First-principles data

Formula & Symmetry & Case & Method & Remark & Result \\
\hline
tetragonal RhIr$_{2}$(001) surface & I4$_{1}$/amd, no. 141 & film thickness 17.2 Å & TASK & - & work function 5.05 eV \\
trigonal Ni$_{4}$Zr$_{3}$Si$_{2}$ & P31m, no. 157 & neutral Ni antisite on the Zr site (Ni$_{\mathrm{Zr}}$), vs. pure elements, 27 atoms/cell & BEEF-vdW & doubtful: it includes the strain energy of another functional's geometry & defect formation energy 1.72 eV \\
tetragonal Ga$_{3}$Co$_{2}$Mn(110) surface & P4/mmm, no. 123 & film thickness 3.9 Å & GGA-PBEsol & - & net moment 0.91 μB/atom \\
trigonal Fe$_{4}$MoTa(10$\bar{1}$0) surface & P$\bar{3}$m1, no. 164 & film thickness 4.0 Å & EAM (force field) & - & surface energy 2.37 J/m2 \\
MnPdCo6 & P-6m2 & - & r²SCAN & - & volume 11.8 Å³/atom \\
triclinic V$_{2}$NiS$_{4}$ & P$\bar{1}$, no. 2 & Cd-for-vanadium substitution (Cd$_{\mathrm{V}}$), 1 in every 10 substituted & r²SCAN & - & substitution energy 3.16 eV \\
monoclinic Sc$_{4}$PSe$_{2}$S & P2/m, no. 10 & neutral Se-site vacancy (V$_{\mathrm{Se}}$) (site 2 of 2), 32 atoms/cell & r²SCAN & - & mean outward shift of the defect site's first shell of neighbours -0.005 Å; largest shift of a host atom 0.038 Å \\
InSn3Se4 & P4/mmm & - & r2SCAN+SOC & doubtful: it includes the strain energy of another functional's geometry & energy of formation -0.42 eV/atom \\
trigonal Pt$_{3}$S$_{2}$Se$_{2}$Te$_{2}$ & P3m1, no. 156 & P-for-S substitution (P$_{\mathrm{S}}$) (site 2 of 2), 1 in every 8 substituted & optB88-vdW & - & density of states within about 0.4 eV of the Fermi level 0.293 states/eV per atom \\
Hf4Ta4Mn3Ru5 & P-43m & - & SevenNet-l3i5 (machine-learned potential) & - & highest zone-centre vibration of the computed cell 194.5 cm⁻¹; energy of mixing from HfTaMn2 and HfTaRu2 in the Fm-3m structure -47.24 meV/atom \\
LaZnSi & I-4m2 & (100) surface, 6.3 Å film & r2SCAN+SOC & - & calculated band gap 0.00 eV \\
hexagonal Mo$_{2}$HfN$_{3}$ & P6$_{3}$22, no. 182 & neutral Mo-site vacancy (V$_{\mathrm{Mo}}$) (site 2 of 2), vs. pure elements, 36 atoms/cell & GGA-PBEsol & - & defect formation energy 0.98 eV \\
trigonal SnInSe$_{3}$ & P$\bar{3}$1m, no. 162 & - & rVV10 & without LO-TO splitting & top optical phonon 216 cm-1 \\
monoclinic N$_{2}$S$_{3}$Cl$_{2}$ (thiodithiazyl dichloride) & P2$_{1}$, no. 4 & nanosheet, 1-layer-thick film & HSE06+D3 & doubtful & electron affinity 4.21 eV \\
In$_{6}$Y & - & (100)-oriented film, ~10 Å thick, outermost In replaced by Sn & HSE & - & calculated band gap 0.00 eV \\
orthorhombic BiSn$_{5}$Sb$_{4}$ & Fmmm, no. 69 & - & r²SCAN & - & density of states within about 0.4 eV of the Fermi level 0.477 states/eV per atom \\
trigonal Zn$_{6}$CuHf$_{2}$(10$\bar{1}$0) surface & P$\bar{3}$m1, no. 164 & film thickness 9.2 Å & r2SCAN+D3(BJ)-ATM+SOC & - & density of states within about 0.2 eV of the Fermi level 0.564 states/eV per atom \\
orthorhombic Hf$_{2}$PbCaO$_{6}$ & Imm2, no. 44 & neutral Ca antisite on the Pb site (Ca$_{\mathrm{Pb}}$), 40 atoms/cell & HSE & - & calculated widest gap near the Fermi level 4.716 eV; calculated gap between filled and empty levels 4.716 eV \\
Sc5GeTe5 & C2/m & (100) surface, 12.1 Å film & HSE & - & density of states within about 0.2 eV of the Fermi level 0.295 states/eV per atom \\
tetragonal In$_{2}$PtRhBa(100) surface & P4/nmm, no. 129 & film thickness 9.3 Å & HSE & - & calculated band gap 0.00 eV \\
β-Sr2SiO4 & P21/c & - & LMBJ & - & calculated widest gap near the Fermi level 6.983 eV; calculated gap between filled and empty levels 6.983 eV \\
rhombohedral BiY$_{4}$Mg$_{3}$ & R$\bar{3}$m, no. 166 & - & GGA-PBEsol & - & density of states within about 0.2 eV of the Fermi level 0.774 states/eV per atom; shear modulus (Hill average) 23.20 GPa; Young's modulus (Hill average) 60.06 GPa; elastic constant C11 94.90 GPa; elastic constant C12 32.53 GPa; elastic constant C13 18.48 GPa \\
orthorhombic CdZn$_{2}$MgO$_{4}$ & Pmmm, no. 47 & - & HSE03 & - & calculated band gap 2.02 eV \\
rhombohedral Ga$_{4}$Zr$_{8}$BC$_{3}$ & R$\bar{3}$m, no. 166 & - & r2SCAN+SOC & - & calculated band gap 0.00 eV \\